Si, (Zn_Si + Fe_i) complex, charge -1, spin 3/2, about C3v symmetry, nucleus: Fe with 1 Zn at 2.46 Å and 9 Si at 2.46 to 2.81 Å, part of the defect and with the most spin by PBEsol on HSE06 geometries (remark: transition-metal guests' couplings missed their lab check; the orbital term is left out, and may be large) => isotropic hyperfine constant a of iron-57 -9.89 MHz, anisotropic ⁵⁷Fe hyperfine coupling constant b (A∥ = a + 2b) 2.51 MHz
beta-Si3N4, Fe_i, charge 0, spin 1, about S6 symmetry, nucleus: Fe with 6 N at 2.47 to 2.48 Å and 6 Si at 2.77 Å, part of the defect and with the most spin by r²SCAN on HSE06 geometries (remark: transition-metal guests' couplings missed their lab check; the orbital term is left out, and may be large) => isotropic hyperfine constant a of iron-57 -63.9 MHz, anisotropic ⁵⁷Fe hyperfine coupling constant b (A∥ = a + 2b) -1.60 MHz